formula  space group  case  functional  remark  result
amorphous InGaO_x (In/Ga = 1/2)  -  In atom (bonded to 6 O; 2.59 Å from the defect) at interstitial H (charge +1; as a hydroxyl; nearest metals Ga at 2.5 Å, In at 2.6 Å, In at 2.6 Å, In at 2.9 Å and In at 2.9 Å)  r2SCAN  not checked against measurements; a learned potential made the glass; includes a lasting rearrangement of the glass; without the cell's charged background, about 0.2 eV higher per unit of positive charge; with the core hole its sign may differ  initial-state In 1s binding-energy shift (relative to its element's mean in the defect-free film) 0.57 eV; initial-state In 1s binding-energy shift (relative to the same atom without the defect) 0.21 eV
amorphous InGaZnO4 with a low mass density of 5.24 g cm⁻³  -  O atom (bonded to 1 In, 1 Ga and 2 Zn at 1.88 to 2.48 Å), pristine, quenched model 6  r²SCAN with semicore states  such values missed their lab check; a learned potential made the glass; the sign means little, as η is near 1  quadrupole coupling C_Q of ¹⁷O 3.57 MHz
indium nitride  #186  intrinsic I2 fault on the (0001) plane, 3% compressive strain normal to the plane, including the work done against the constant normal stress  r2SCAN  -  expansion normal to the fault 0.058 Å; step in an electron's potential energy across the fault (going towards the cation face) -0.273 eV
TaN(10-11) surface reaction CH3N* → CH2N* + H* (ε phase, N-terminated slab)  -  -  optB88-vdW//rev-vdW-DF2  not checked against measurements  reaction energy (each species adsorbed separately) -0.42 eV
single Nb atom on freestanding monolayer h-BN with a divacancy  -  -  HSE06+rVV10 on r²SCAN+rVV10 geometries  the same calculation in r2SCAN+rVV10 missed its lab check  binding energy (at its deepest site, against the free atom, positive if bound) 9.36 eV; energy relative to the free atom (at the transition state for passing through) -8.24 eV; energy relative to an adatom on the pristine sheet (at its deepest site) -8.44 eV; energy relative to an adatom on the pristine sheet (at the transition state for passing through) -7.32 eV
gas-phase dissociative electron attachment e⁻ + nacnac → CH3NC(CH3)CHC(CH3)NCH2 + H⁻  -  parent molecule: the neutral radical of the N,N'-dimethyl-2,4-pentanediiminato ligand  ωB97M-V//ωB97X-D3(BJ)  not checked against measurements  thermochemical threshold energy at 0 K 1.30 eV
polar o-Hf0.5Zr0.5O2 with 12.5% of the cations replaced by Nd and 3.12% of the O sites left vacant as compensation  -  relaxed lattice parameters and positions (zero stress), one Hf14Zr14Nd4O62 SQS, no configurational averaging  LDA  not checked against measurements  Hill bulk modulus 215 GPa; Hill shear modulus 88 GPa
gas-phase reaction CrO2(NMe2)2 → CrO2(NMe2) + NMe2  -  -  PBE0-D3(BJ)  not checked against measurements  bond dissociation enthalpy at 298 K 216.8 kJ/mol; reaction entropy at 298 K and 1 bar 197 J/(mol K)
gas-phase dissociation SbMe2(NHMe) → SbMe(NHMe) + CH3  -  -  ωB97M-V//ωB97X-D3(BJ)  not checked against measurements  bond dissociation energy at 0 K 2.45 eV
F–P bond cleavage in adsorbed PF on Ru(0001), leaving F* and P*  -  -  rev-vdW-DF2  this method missed its lab check  activation barrier from the adsorbed reactant 0.87 eV
α-SiO2(0001) (quartz, bare siloxane termination + 0.7 adsorbed HBr per nm²)  -  A = 1.44 nm² per surface cell  r²SCAN+rVV10  a rebuilt layer, which a real surface needn't reach  mean Bader charge before the modification (surface O bonded to 1 H of the added atoms) -1.68 e; mean Bader charge after the modification (surface O bonded to 1 H of the added atoms) -1.49 e; mean length of the intact back bonds to Si before the modification (surface O bonded to 1 H of the added atoms) 1.623 Å; mean length of the intact back bonds to Si after the modification (surface O bonded to 1 H of the added atoms) 1.600 Å
B at the Σ5 (310)[001] symmetric tilt grain boundary in fcc Ir  -  interstitial, 1.07 solute atoms per nm²  r2SCAN  -  shortest B-Ir distance 2.07 Å; Bader charge of the B solute 0.38 e; expansion normal to the boundary, relative to the clean one 0.04 Å